According to r2SCAN on HSE06 geometries, a Ga atom occupying a Zr lattice site complexed with a Hf atom occupying a Zr lattice site in baddeleyite (ZrO2) (charge 0, spin 1/2, about C1 symmetry, nucleus: O with 1 Ga at 2.17 Å and 2 Zr at 2.28 to 2.29 Å, with the most spin) (remark: a lower, rearranged state exists; in a test radical the isotropic part was over 25% off the all-electron value) has an a_iso(¹⁷O) of -95.3 MHz and an anisotropic part b of the ¹⁷O hyperfine interaction (A∥ = a_iso + 2b) of -119 MHz. At the DD-PBE0 on HSE06 geometries level, an Y atom occupying a Hf lattice site in polar orthorhombic HfO2 [Pca21, orthorhombic] (charge +1, spin 1, about C1 symmetry, nucleus: O with 2 Hf at 2.02 to 2.12 Å and 1 Y at 2.41 Å, 2.33 Å from the atom with the most spin) (remark: a lower, rearranged state exists; the defect's images may have set the spin's place; the electron may be partly the host's own) shows an a_iso(¹⁷O) of -19.6 MHz, an anisotropic part b of the ¹⁷O hyperfine interaction (A∥ = a_iso + 2b) of -30.0 MHz, a ¹⁷O nuclear quadrupole coupling e²Qq/h of -6.17 MHz and an atomic spin population (Voronoi partitioning) of 0.376 electrons. At the r2SCAN on HSE06 geometries level, a Sr atom occupying a Hf lattice site in ordered Hf0.5Zr0.5O2 [Pc, monoclinic] (polar orthorhombic phase, Hf and Zr in alternate (001) planes, charge -1, spin 1/2, about C1 symmetry, nucleus: O with 2 Hf at 2.04 to 2.14 Å and 1 Zr at 2.16 Å, 4.56 Å from the atom with the most spin) (remark: this charge is never the stable one; in a test radical the isotropic part was over 25% off the all-electron value) shows an a_iso(¹⁷O) of -4.06 MHz and an anisotropic part b of the ¹⁷O hyperfine interaction (A∥ = a_iso + 2b) of -3.99 MHz. At the hybrid DFT (HSE06) level, a Zn atom occupying an Al lattice site complexed with a Zr atom occupying an Al lattice site in sapphire (Al2O3) (charge +1, spin 1/2, about C1 symmetry, nucleus: O with 3 Al at 1.86 to 1.94 Å and 1 Zn at 2.20 Å, 2.7 Å from the atom with the most spin) shows an a_iso(¹⁷O) of -4.25 MHz, an anisotropic part b of the ¹⁷O hyperfine interaction (A∥ = a_iso + 2b) of -4.65 MHz, a ¹⁷O nuclear quadrupole coupling e²Qq/h of 2.58 MHz, a quadrupolar asymmetry parameter ηQ of 0.27, an atomic spin population (Voronoi partitioning) of 0.025 electrons and a Ns↑ − Ns↓ in the atom's PAW sphere of 0.001 electrons.